formula & symmetry & theory & remark & energy of formation [eV per atom] \\
\hline
trigonal LiBiCl$_{6}$ & P312, No. 149 & HSE06 hybrid DFT & - & -0.82 \\
cubic WFeCoSi & F$\bar{4}$3m, No. 216 & PET-OMat-S (machine-learned potential) & - & -0.12 \\
orthorhombic Ag$_{2}$PdPt$_{5}$ & Amm2, No. 38 & r2SCAN-L & - & 0.01 \\
Ba2ZnO2Br2 & C2/m & MACE-MPA-0 (machine-learned potential) & - & -2.29 \\
cubic CmPd$_{2}$ & Fd$\bar{3}$m, No. 227 & r2SCAN meta-GGA & not the ground state & -0.83 \\
trigonal NaIrS$_{2}$ & P$\bar{3}$m1, No. 164 & rev-vdW-DF2 & - & -0.80 \\
K3RbSnGeAs4 & P1 & vdW-DF2 & - & -0.45 \\
CdIn2GeN4 & I-42m & PET-OMat-S (machine-learned potential) & - & 0.01 \\
trigonal MgLaNi$_{2}$Sb$_{2}$ & P$\bar{3}$m1, No. 164 & HSE06 hybrid DFT & - & -0.78 \\
monoclinic BSF & P2$_{1}$/m, No. 11 & rVV10 & - & -1.49 \\
cubic Ag$_{2}$LiGaF$_{6}$ & Fm$\bar{3}$m, No. 225 & SevenNet-0 (machine-learned potential) & - & -2.01 \\
tetragonal Y$_{4}$AuZn & P4/mmm, No. 123 & DFT-LDA & - & -0.39 \\
tetragonal Pt$_{5}$InGa & P4/mmm, No. 123 & HSE06 hybrid DFT & doubtful: it includes the strain energy of another functional's geometry & -0.52 \\
tetragonal TaIrCoNi & I$\bar{4}$m2, No. 119 & optB86b-vdW & - & -0.36 \\
trigonal Au$_{2}$SnInSb & P3m1, No. 156 & DFT (PBEsol) & - & -0.10 \\
cubic NaMgLaAg & F$\bar{4}$3m, No. 216 & r2SCAN meta-GGA & - & 0.02 \\